DFT results

At the r2SCAN on r2SCAN+rVV10 geometries level, a surface O atom (bonded to 2 Hf, and to Hf of the adsorbate; 0.1 Å below the adsorbate-free surface's top heavy atom; one of 2 alike) beside the adsorbed product of the step O-H* + (O)2Hf(NMe2)2* → (O)3Hf(NMe2)* + HNMe2 (earlier: Hf(NMe2)4 binds at O-H and loses NMe2 as HNMe2, then the grafted group loses NMe2 as HNMe2 to another O-H) on hydroxyl-covered monoclinic HfO2(001) with a bridging OH density of 7.6 × 10¹⁴ cm⁻² (surface concentration Γ = 0.95 nm⁻²) (remark: the product may have lower forms) shows a ground-state q_Bader(O) of -1.29 e, an O Bader charge (core-hole state, incl. hole charge) of -0.78 e and an initial-state O 1s CLS range over like atoms (max − min) of 0.20 eV.